loss of one H atom from adsorbed COH to the Ru(0001) surface, leaving CO* and H*; RPBE//rev-vdW-DF2; activation barrier from the adsorbed reactant: 1.12 eV